DFT results

Formula & System & Functional & Remark & Result \\
\hline
amorphous In-Zn-O with In:Zn = 5:1 & In atom (bonded to 5 O; to 6 O without the defect; 2.26 Å from the defect) at an O vacancy (charge +2; the missing O was bonded to 3 In and 1 Zn; nearest metals Zn at 1.3 Å, In at 2.3 Å, In at 2.4 Å, In at 2.9 Å and Zn at 3.2 Å) & HSE06 on r²SCAN geometries & such values missed their lab check, which had only other elements; a learned potential made the glass; includes a lasting rearrangement of the glass & indium-115 quadrupolar coupling C_Q 203 MHz \\
reaction of H$_2$O$_2$ with Zr(OH)$_2$F–OZr(OH)$_3$ (model compound for ZrO$_2$) in water that cleaves the Zr–O linkage but not the reagent's O–O bond & 3 further explicit waters, etchant at 1 mol/L, a path on which the metal first binds the new group & r²SCAN-D4/SMD//B3LYP-D4 & this method missed its lab check; in ωB97M-V/SMD it lies below a neighboring minimum, so is no barrier from that side; includes the metal's uptake of water; the metal may hold too few waters; forms with a further bridge, which can be much lower, were left out & ΔG‡ for H transfer via TS3 measured from the separated reactants at 25 °C -107.1 kJ/mol \\
periclase (MgO) & lithium-hydrogen pair ($\mathrm{Li_{Mg}}$–$\mathrm{H_{i}}$), charge -1, spin 1/2, about C3v symmetry, nucleus: Mg with 1 H at 1.97 Å and 6 O at 2.10 to 2.14 Å, 1.97 Å from the atom with the most spin, mean of 3 alike & DD-PBE0 on HSE06 geometries & this charge is never the stable one & C$_Q$(²⁵Mg) 0.96 MHz; net spin within the atom's Voronoi cell -0.001 electrons \\
aqueous cleavage of the Y-O bond of Y(OH)$_2$(H$_2$O)-OSi(OH)$_3$ (a cluster model of a silicate of Y) by water & 3 further explicit waters, in pure water, hydrolysis & r²SCAN-D4/SMD//B3LYP-D4 & this method missed its lab check; the metal has fewer neighbors than in many solids, so may react far more easily than its film; the metal may hold too few waters; ωB97M-V's barriers on metals are below measured ones; forms with a further bridge, which can be much lower, were left out & Gibbs free energy barrier at 25 °C (largest rise from the reactants or any preceding minimum) 26.2 kJ/mol; base-10 logarithm of the per-bond Eyring rate (s⁻¹) in neat water at 25 °C 8.2 \\